Computed values

ordered Cd₀.₅Mg₀.₅S₀.₂₅Te₀.₂₅Se₀.₅ (space group #38) by DFT (r2SCAN) => mean Te–neighbor distance (4 nearest neighbors) 2.749 Å
ordered Sc₂Se₂Te₀.₅S₀.₅ (space group #12) by DFT (r2SCAN) => mean Te–neighbor distance (4 nearest neighbors) 2.829 Å, mean S–neighbor distance (4 nearest neighbors) 2.670 Å
Cu₂ZnGeTeS₃ (space group #8) by DFT (r2SCAN) => mean Te–neighbor distance (4 nearest neighbors) 2.570 Å, mean S–neighbor distance (4 nearest neighbors) 2.313 Å
Mg₂CdTeSe₂ (space group #9) by DFT (r2SCAN) => mean Te–neighbor distance (4 nearest neighbors) 2.787 Å, mean Se–neighbor distance (4 nearest neighbors) 2.618 Å
Mg2TeS (space group Cm) by hybrid DFT (HSE06) => mean Te–neighbor distance (4 nearest neighbors) 2.750 Å, mean S–neighbor distance (4 nearest neighbors) 2.508 Å
MgZn4Te3Se2 (space group P1) by DFT (r2SCAN) => mean Te–neighbor distance (4 nearest neighbors) 2.673 Å
ZnMg3SeTe2S (space group Pm) by DFT (r2SCAN) => mean Te–neighbor distance (4 nearest neighbors) 2.753 Å, mean S–neighbor distance (4 nearest neighbors) 2.462 Å
ordered Cd₀.₂₅Hg₀.₅Zn₀.₂₅Te₀.₇₅S₀.₂₅ (space group #8) by DFT (r2SCAN) => mean Te–neighbor distance (4 nearest neighbors) 2.769 Å, mean S–neighbor distance (4 nearest neighbors) 2.599 Å
ordered PtGeTe₀.₅S₀.₅ (space group #4) by DFT (r2SCAN) => mean Te–neighbor distance (4 nearest neighbors) 2.625 Å, mean S–neighbor distance (4 nearest neighbors) 2.529 Å
ordered ScTe₁.₇₅Se₀.₂₅ (space group #8) by DFT (PBEsol) => mean Te–neighbor distance (4 nearest neighbors) 2.978 Å, mean Se–neighbor distance (4 nearest neighbors) 2.885 Å
Hg₃STe₂ (space group #9) by DFT (r2SCAN) => mean Te–neighbor distance (4 nearest neighbors) 2.837 Å